Computed values

Task: estimate the DFT (LDA) result for La2Al2Pb3Ge in P3m1 (remark: doubtful: this method may have relaxed the cell to another structure than the given one).
Answer: electronic DOS in a window of about ±0.4 eV centered on the Fermi energy 0.407 states/eV per atom

Q: What does DFT (LDA) give for orthorhombic CuNi3O4 in Fmmm, No. 69?
A: The electronic DOS in a window of about ±0.4 eV centered on the Fermi energy is 0.562 states/eV per atom.

Q: What does optB88-vdW give for a Pb dopant on a Ta site in 1T-tantalum disulfide (11.1% Pb doping) (remark: doubtful: the cells may differ in a second way, such as a distortion that only some of them made, so their differences needn't come from the stated change)?
A: The electronic DOS in a window of about ±0.4 eV centered on the Fermi energy is 0.391 states/eV per atom.

Task: estimate the r2SCAN-L result for hexagonal MgNi6P4 in P-6m2, No. 187.
Answer: electronic DOS in a window of about ±0.4 eV centered on the Fermi energy 0.514 states/eV per atom

Q: What does DFT-PBEsol give for a Co dopant on a Cu site in trigonal Rh2Cu in P-3m1, No. 164 (1 out of 9)?
A: The electronic DOS in a window of about ±0.4 eV centered on the Fermi energy is 1.255 states/eV per atom, the spin polarization P close to the Fermi level is -5.50 % and the max. atomic spin moment m_s is 1.724 Bohr magnetons.

Q: What does r2SCAN+D3(BJ)+SOC give for triclinic Ba8SrPt4 in P-1, No. 2?
A: The electronic DOS in a window of about ±0.4 eV centered on the Fermi energy is 0.652 states/eV per atom.

Q: What does DFT (LDA) give for orthorhombic Mo3CP in Cmcm, No. 63?
A: The electronic DOS in a window of about ±0.4 eV centered on the Fermi energy is 0.693 states/eV per atom.

Task: estimate the DFT-PBEsol result for rock-salt zirconium nitride.
Answer: electronic DOS in a window of about ±0.4 eV centered on the Fermi energy 0.309 states/eV per atom

Q: What does DFT-r2SCAN give for Nb substituting for Rh in CsCl-type RhIn in Pm-3m (1 in 16)?
A: The electronic DOS in a window of about ±0.4 eV centered on the Fermi energy is 0.482 states/eV per atom.

Task: estimate the DFT-PBEsol result for a neutral Cu-on-Si antisite in Ba3Cu3Si2 in R-3m (32-atom cell).
Answer: electronic DOS in a window of about ±0.4 eV centered on the Fermi energy 0.471 states/eV per atom

Task: estimate the DFT-r2SCAN result for Cu substituting for Si (6-fold site) in Zr2Ni12Si7 in P-3 (1 in 14) (remark: doubtful: the average over energy may be far from the value at the Fermi level itself, and can even change the other way).
Answer: electronic DOS in a window of about ±0.4 eV centered on the Fermi energy 0.526 states/eV per atom

Task: estimate the DFT-PBEsol result for orthorhombic CsUCuS3 in Cmcm, No. 63.
Answer: electronic DOS in a window of about ±0.4 eV centered on the Fermi energy 0.960 states/eV per atom, spin polarization P close to the Fermi level 96.86 % and max. atomic spin moment m_s 1.763 Bohr magnetons

Task: estimate the DFT-PBEsol result for a Pd dopant on a Ru site (next to 1 Hf and 7 Sc) in trigonal Sc2HfRu3 in P-3m1, No. 164 (1 out of 18).
Answer: electronic DOS in a window of about ±0.4 eV centered on the Fermi energy 0.595 states/eV per atom

Task: estimate the DFT-HSE06 result for a neutral Rh vacancy (13-fold site) in LaRh6In5 in Cmmm (36-atom cell).
Answer: electronic DOS in a window of about ±0.4 eV centered on the Fermi energy 0.306 states/eV per atom

Q: What does DFT-HSE06 give for Au substituting for Ru in ScRuAl5 in P4/mmm (1 in 4)?
A: The electronic DOS in a window of about ±0.4 eV centered on the Fermi energy is 0.241 states/eV per atom.

Task: estimate the DFT-HSE06 result for a neutral Se vacancy (next to 3 Ag, 1 As and 2 Sn) in triclinic Ag2SnAsSe4 in P1, No. 1 (32-site supercell).
Answer: electronic DOS in a window of about ±0.4 eV centered on the Fermi energy 0.225 states/eV per atom